First-principles data

crystal & space group & method & calculated smallest direct gap [eV] & hole mass (harmonic mean over directions) [m_e] \\
\hline
lithium niobium telluride (LiNbTe$_{2}$) & P6$_{3}$/mmc, no. 194 & HSE06 hybrid DFT & 1.298 & 0.718 \\